Computed values

HSE06 ΔSCF on r2SCAN+rVV10 geometries gives a surface Hf atom (bonded to 5 O, and to F of the adsorbate; 0.9 Å below the adsorbate-free surface's top heavy atom) beside intact adsorbed SF6 on bare monoclinic HfO2(001) (coverage 0.95 per nm²) (remark: its lab check passed, but had no case like this; the surface is metastable, as it has a lower form; less sure for a transition metal in a compound) a core-level Hf 4f7/2 binding-energy shift (relative to the substrate's own line) of 0.13 eV.